Simulation summary

compound & space group & functional & result \\
\hline
hexagonal Tb$_5$Si$_3$C & #193 & r²SCAN & Tb 5d orbital occupancy per atom 2.0; Si 3p orbital occupancy per atom 3.1; normalized first moment of the occupied Si 3p projected density of states about E$_F$ -1.68 eV; C 2p orbital occupancy per atom 3.2; normalized first moment of the occupied C 2p projected density of states about E$_F$ -1.62 eV \\
triclinic CaFe$_2$(P$_2$O$_7$)$_2$ & #2 & r2SCAN+U & Fe 3d orbital occupancy per atom 5.6; centroid of the occupied Fe 3d PDOS (E$_{VBM}$ = 0) -5.65 eV; P 3p orbital occupancy per atom 1.1; centroid of the occupied P 3p PDOS (E$_{VBM}$ = 0) -5.35 eV; O 2p orbital occupancy per atom 5.1; centroid of the occupied O 2p PDOS (E$_{VBM}$ = 0) -2.93 eV \\
tetragonal Pd$_5$GaSb & #123 & r²SCAN & Sb 5s orbital occupancy per atom 1.5; normalized first moment of the occupied Sb 5s projected density of states about E$_F$ -10.44 eV; Sb 5p orbital occupancy per atom 3.3; normalized first moment of the occupied Sb 5p projected density of states about E$_F$ -4.14 eV \\
LiSrB9O15 & R3c & r²SCAN & B 2p orbital occupancy per atom 1.1; centroid of the occupied B 2p PDOS (E$_{VBM}$ = 0) -4.84 eV; O 2p orbital occupancy per atom 4.9; centroid of the occupied O 2p PDOS (E$_{VBM}$ = 0) -2.97 eV \\
tetragonal NbPd$_8$ & #139 & r²SCAN & Nb 4d orbital occupancy per atom 3.8; normalized first moment of the occupied Nb 4d projected density of states about E$_F$ -3.34 eV; Pd 4d orbital occupancy per atom 9.3; normalized first moment of the occupied Pd 4d projected density of states about E$_F$ -2.82 eV \\
tetragonal TaNbNiRh & #99 & r²SCAN & Ta 5d orbital occupancy per atom 3.9; normalized first moment of the occupied Ta 5d projected density of states about E$_F$ -2.70 eV; Nb 4d orbital occupancy per atom 4.3; normalized first moment of the occupied Nb 4d projected density of states about E$_F$ -2.59 eV; Ni 3d orbital occupancy per atom 8.8; normalized first moment of the occupied Ni 3d projected density of states about E$_F$ -2.02 eV \\
Ti8MoGa2 & Immm & r²SCAN & Ti 3d orbital occupancy per atom 2.9; normalized first moment of the occupied Ti 3d projected density of states about E$_F$ -1.31 eV; Mo 4d orbital occupancy per atom 5.6; normalized first moment of the occupied Mo 4d projected density of states about E$_F$ -2.06 eV; Ga 4s orbital occupancy per atom 1.2; normalized first moment of the occupied Ga 4s projected density of states about E$_F$ -6.79 eV \\
orthorhombic La$_5$CuTi$_2$O$_7$S$_5$ & #62 & r²SCAN & Ti 3d orbital occupancy per atom 2.0; centroid of the occupied Ti 3d PDOS (E$_{VBM}$ = 0) -4.54 eV; O 2p orbital occupancy per atom 4.8; centroid of the occupied O 2p PDOS (E$_{VBM}$ = 0) -3.89 eV; S 3p orbital occupancy per atom 4.7; centroid of the occupied S 3p PDOS (E$_{VBM}$ = 0) -2.28 eV \\
Sc2PtGa3 & P3m1 & r²SCAN & Sc 3d orbital occupancy per atom 1.8; normalized first moment of the occupied Sc 3d projected density of states about E$_F$ -2.01 eV; Pt 5d orbital occupancy per atom 8.9; normalized first moment of the occupied Pt 5d projected density of states about E$_F$ -3.62 eV; Ga 4s orbital occupancy per atom 1.1; normalized first moment of the occupied Ga 4s projected density of states about E$_F$ -6.91 eV \\
tetragonal Sc$_5$Zn$_2$Sb & #140 & r²SCAN & Sc 3d orbital occupancy per atom 2.0; normalized first moment of the occupied Sc 3d projected density of states about E$_F$ -1.47 eV; Zn 3d orbital occupancy per atom 9.9; normalized first moment of the occupied Zn 3d projected density of states about E$_F$ -7.32 eV; Sb 5s orbital occupancy per atom 1.6; normalized first moment of the occupied Sb 5s projected density of states about E$_F$ -10.27 eV \\
rhombohedral Sc$_3$Co$_7$Zn$_2$ & #166 & r²SCAN & Sc 3d orbital occupancy per atom 2.0; normalized first moment of the occupied Sc 3d projected density of states about E$_F$ -2.19 eV; Co 3d orbital occupancy per atom 7.8; normalized first moment of the occupied Co 3d projected density of states about E$_F$ -2.59 eV; Zn 3d orbital occupancy per atom 9.9; normalized first moment of the occupied Zn 3d projected density of states about E$_F$ -7.62 eV \\
orthorhombic Te$_2$I & #62 & r2SCAN+rVV10 & Te 5s orbital occupancy per atom 1.9; centroid of the occupied Te 5s PDOS (E$_{VBM}$ = 0) -11.36 eV; Te 5p orbital occupancy per atom 3.9; centroid of the occupied Te 5p PDOS (E$_{VBM}$ = 0) -3.15 eV; I 5p orbital occupancy per atom 5.3; centroid of the occupied I 5p PDOS (E$_{VBM}$ = 0) -2.23 eV \\